Calculated properties

[r2SCAN+U shifted to the HSE06 gap] Al2GdCeO6 (#44): direct-transition absorption onset at α = 1 × 10⁴ cm⁻¹ = 3.69 eV, calculated optical absorption onset relative to Eg = 0.36 eV, direct-transition absorption onset at α = 10 × 10⁴ cm⁻¹ = 6.50 eV, optical absorption coefficient for vertical transitions at a wavelength of 589 nm = 0.00 per μm, photovoltaic efficiency limit of a 0.5 μm film from direct optical transitions = 0.4 %
[r2SCAN shifted to the HSE06 gap + spin-orbit coupling] TaBiCa2O6 (#36): direct-transition absorption onset at α = 1 × 10⁴ cm⁻¹ = 4.52 eV, calculated optical absorption onset relative to Eg = 0.59 eV, direct-transition absorption onset at α = 10 × 10⁴ cm⁻¹ = 4.94 eV, optical absorption coefficient for vertical transitions at a wavelength of 589 nm = 0.00 per μm, photovoltaic efficiency limit of a 0.5 μm film from direct optical transitions = 0.0 %
[r2SCAN+rVV10 shifted to the HSE06 gap] C15H17N3O (P-1): direct-transition absorption onset at α = 1 × 10⁴ cm⁻¹ = 3.70 eV, calculated optical absorption onset relative to Eg = 0.12 eV, direct-transition absorption onset at α = 10 × 10⁴ cm⁻¹ = 3.72 eV, optical absorption coefficient for vertical transitions at a wavelength of 589 nm = 0.00 per μm, photovoltaic efficiency limit of a 0.5 μm film from direct optical transitions = 0.5 %
[r2SCAN shifted to the HSE06 gap] Cu3Pb2B4O11 (#13): direct-transition absorption onset at α = 1 × 10⁴ cm⁻¹ = 3.99 eV, calculated optical absorption onset relative to Eg = 0.07 eV, direct-transition absorption onset at α = 10 × 10⁴ cm⁻¹ = 4.17 eV, optical absorption coefficient for vertical transitions at a wavelength of 589 nm = 0.00 per μm, photovoltaic efficiency limit of a 0.5 μm film from direct optical transitions = 0.0 %
[r2SCAN shifted to the HSE06 gap] InBaF5 (#19): direct-transition absorption onset at α = 1 × 10⁴ cm⁻¹ = 6.57 eV, calculated optical absorption onset relative to Eg = 0.04 eV, direct-transition absorption onset at α = 10 × 10⁴ cm⁻¹ = 7.49 eV, optical absorption coefficient for vertical transitions at a wavelength of 589 nm = 0.00 per μm, photovoltaic efficiency limit of a 0.5 μm film from direct optical transitions = 0.0 %
[r2SCAN shifted to the HSE06 gap] Ag3CoC6N6 (#162): direct-transition absorption onset at α = 1 × 10⁴ cm⁻¹ = 5.01 eV, calculated optical absorption onset relative to Eg = 0.15 eV, direct-transition absorption onset at α = 10 × 10⁴ cm⁻¹ = 5.10 eV, optical absorption coefficient for vertical transitions at a wavelength of 589 nm = 0.00 per μm, photovoltaic efficiency limit of a 0.5 μm film from direct optical transitions = 0.0 %
[r2SCAN+U shifted to the HSE06 gap] pyroxene NaGe2VO6: direct-transition absorption onset at α = 1 × 10⁴ cm⁻¹ = 3.55 eV, calculated optical absorption onset relative to Eg = 0.20 eV, direct-transition absorption onset at α = 10 × 10⁴ cm⁻¹ = 5.56 eV, optical absorption coefficient for vertical transitions at a wavelength of 589 nm = 0.00 per μm, photovoltaic efficiency limit of a 0.5 μm film from direct optical transitions = 0.6 %
[r2SCAN shifted to the HSE06 gap] AlMgH5 (#20): direct-transition absorption onset at α = 1 × 10⁴ cm⁻¹ = 5.12 eV, calculated optical absorption onset relative to Eg = 0.73 eV, direct-transition absorption onset at α = 10 × 10⁴ cm⁻¹ = 5.74 eV, optical absorption coefficient for vertical transitions at a wavelength of 589 nm = 0.00 per μm, photovoltaic efficiency limit of a 0.5 μm film from direct optical transitions = 0.0 %
[r2SCAN shifted to the HSE06 gap] Ba2H3I (P-3m1): direct-transition absorption onset at α = 1 × 10⁴ cm⁻¹ = 3.55 eV, calculated optical absorption onset relative to Eg = 0.40 eV, direct-transition absorption onset at α = 10 × 10⁴ cm⁻¹ = 3.86 eV, optical absorption coefficient for vertical transitions at a wavelength of 589 nm = 0.00 per μm, photovoltaic efficiency limit of a 0.5 μm film from direct optical transitions = 0.9 %
[r2SCAN+U+rVV10 shifted to the HSE06 gap] VTl2Cl4 (#139): direct-transition absorption onset at α = 1 × 10⁴ cm⁻¹ = 3.77 eV, calculated optical absorption onset relative to Eg = 0.38 eV, direct-transition absorption onset at α = 10 × 10⁴ cm⁻¹ = 5.09 eV, optical absorption coefficient for vertical transitions at a wavelength of 589 nm = 0.00 per μm, photovoltaic efficiency limit of a 0.5 μm film from direct optical transitions = 0.5 %
[r2SCAN shifted to the HSE06 gap] ReLa3O8 (#63): direct-transition absorption onset at α = 1 × 10⁴ cm⁻¹ = 3.27 eV, calculated optical absorption onset relative to Eg = 0.05 eV, direct-transition absorption onset at α = 10 × 10⁴ cm⁻¹ = 3.58 eV, optical absorption coefficient for vertical transitions at a wavelength of 589 nm = 0.00 per μm, photovoltaic efficiency limit of a 0.5 μm film from direct optical transitions = 2.3 %
[r2SCAN shifted to the HSE06 gap] Sr3WO6 (P21/c): direct-transition absorption onset at α = 1 × 10⁴ cm⁻¹ = 4.92 eV, calculated optical absorption onset relative to Eg = 0.37 eV, direct-transition absorption onset at α = 10 × 10⁴ cm⁻¹ = 5.14 eV, optical absorption coefficient for vertical transitions at a wavelength of 589 nm = 0.00 per μm, photovoltaic efficiency limit of a 0.5 μm film from direct optical transitions = 0.0 %
[r2SCAN shifted to the HSE06 gap] Sc3O7As (#160): direct-transition absorption onset at α = 1 × 10⁴ cm⁻¹ = 6.45 eV, calculated optical absorption onset relative to Eg = 0.20 eV, direct-transition absorption onset at α = 10 × 10⁴ cm⁻¹ = 6.83 eV, optical absorption coefficient for vertical transitions at a wavelength of 589 nm = 0.00 per μm, photovoltaic efficiency limit of a 0.5 μm film from direct optical transitions = 0.0 %
[r2SCAN shifted to the HSE06 gap] AlInF4 (#15): direct-transition absorption onset at α = 1 × 10⁴ cm⁻¹ = 3.86 eV, calculated optical absorption onset relative to Eg = 0.66 eV, direct-transition absorption onset at α = 10 × 10⁴ cm⁻¹ = 3.93 eV, optical absorption coefficient for vertical transitions at a wavelength of 589 nm = 0.00 per μm, photovoltaic efficiency limit of a 0.5 μm film from direct optical transitions = 0.1 %
[r2SCAN+rVV10 shifted to the HSE06 gap] C16H16O14U (#2): direct-transition absorption onset at α = 1 × 10⁴ cm⁻¹ = 3.47 eV, calculated optical absorption onset relative to Eg = 0.56 eV, direct-transition absorption onset at α = 10 × 10⁴ cm⁻¹ = 4.00 eV, optical absorption coefficient for vertical transitions at a wavelength of 589 nm = 0.00 per μm, photovoltaic efficiency limit of a 0.5 μm film from direct optical transitions = 1.8 %
[r2SCAN+U+rVV10 shifted to the HSE06 gap] WSCl4 (#2): direct-transition absorption onset at α = 1 × 10⁴ cm⁻¹ = 2.78 eV, calculated optical absorption onset relative to Eg = 0.02 eV, direct-transition absorption onset at α = 10 × 10⁴ cm⁻¹ = 2.96 eV, optical absorption coefficient for vertical transitions at a wavelength of 589 nm = 0.00 per μm, photovoltaic efficiency limit of a 0.5 μm film from direct optical transitions = 7.4 %